Computed values

crystal; symmetry; system; method; remark; result
MeSO3H adsorbed on amorphous SiO2 with 4.1 OH per nm²; -; adsorbed as the whole molecule, 0.69 per square nanometre; ωB97M-V//r²SCAN+rVV10; "the same calculation in r2SCAN+rVV10 missed its lab check; distant slab atoms move, so it may depend on the cell's size; one small patch, and a learned potential made the glass; the surface is metastable, as it has a lower form"; E_slab+ads − E_slab − E_ads,free -1.24 eV
amorphous InGaZnO4 of low density (5.53 g/cm³); -; hydroxyl's O at interstitial H (charge +1); r²SCAN with a full core hole; "such values missed their lab check; a learned potential made the glass; some sites aren't minima in HSE06; some sites include a lasting rearrangement of the glass"; "centroid energy E_c of the O K-edge X-ray absorption spectrum (integration window 528–548 eV, 1 eV broadening, measured ZnO peak as energy calibrant, largest value for 16 sites) 539.83 eV; site-to-site scatter of the normalized first moment of the O K-edge absorption spectrum (1σ, 16 sites) 0.20 eV; O K-edge onset shift relative to the same atom without the defect, averaged over 16 sites 1.64 eV; shift of the O K-edge absorption threshold with respect to the same atom in the absence of the defect, minimum across 16 sites 1.14 eV; edge-onset shift ΔE in the O K-edge absorption spectrum versus the same atom in the defect-free host, highest of 16 sites 2.37 eV; variability (1 SD) of the O K-edge absorption threshold shift across 16 sites 0.30 eV"
Σ3 [1-10] (110)/(114) asymmetrical tilt grain boundary in diamond-structure germanium; -; -; hybrid DFT (HSE06); "from thin grains and few k-points, so it can be tenths of an eV off; the two grains' band edges are offset, which narrows the gap; may depend on the cell's size"; calculated band gap E_g 0.00 eV
oxygen vacancy (V_O) in amorphous gallium zinc oxide with Ga:Zn = 2:1; -; 168-atom supercell, sample 2, E_F at the CBM, referenced to ½O2; DFT (r2SCAN); "a learned potential made the glass; not checked against measurements"; "formation energy at the most stable site in charge state +2 2.96 eV; formation energy at the most stable site in charge state 0 2.88 eV"
rutile SnO2; P42/mnm; N on O's site, charge +1, spin 1, about Cs symmetry, nucleus: Sn with 6 O at 2.06 to 2.08 Å, 3.6 Å from the atom with the most spin; hybrid DFT (HSE06); "this charge is never the stable one; the isotropic part lacks core polarization"; "isotropic ¹¹⁹Sn hyperfine coupling constant A_iso 27.4 MHz; anisotropic ¹¹⁹Sn hyperfine coupling constant b (A∥ = a + 2b) -0.73 MHz"
vacant O site near the boundary between non-crystalline HfO2 and non-crystalline In3GaZn2O8; -; z = 2.1 Å into a-HfO2 (z = 0 at interface 2), bonding neighbors: 4 Hf; TASK; "one site in one model; shallow levels aren't counted; a lower structure may be missing"; only stable charge state within the gap of amorphous In3GaZn2O8 2 e
silicon; -; Zn_Si-O_i, lowest formation energy configuration for each q; DFT (r2SCAN); -; "defect relaxation volume for q = 0 6.2 Å3; min. slope of formation energy vs. (001) biaxial tensile strain across orientational variants of the defect, charge 0 -116 meV/%; (dE_f/dε_∥)_max over orientations, (001) biaxial strain, tension positive, q = 0 89 meV/%; strain sensitivity of the defect formation energy under [110] uniaxial tensile stress, signed minimum over orientations (q = 0) -71 meV/%; strain sensitivity of the defect formation energy under [110] uniaxial tensile stress, signed maximum over orientations (q = 0) 155 meV/%"
gaseous Ti(SiCl3)Cl3; -; -; PBE0-D3(BJ); -; "total dipole moment 1.59 D; highest occupied molecular orbital (HOMO) energy -8.20 eV; calculated H-L gap 4.45 eV; zero-point vibrational correction 27.4 kJ mol⁻¹; absolute entropy at 298 K (standard state) 472 J/(mol K); harmonic ν̃ of the most intense IR band 580 cm-1"